Calculated properties

Q: What does PBEsol give for the (100) surface of CsRbO2 (Imm2) (4.2 Å film)?
A: The CBM depth below vacuum is 0.9 eV.

Task: estimate the r²SCAN result for ordered InP0.6Sb0.4(100) surface (I-4m2) (4.3 Å thick film).
Answer: CBM depth below vacuum 3.6 eV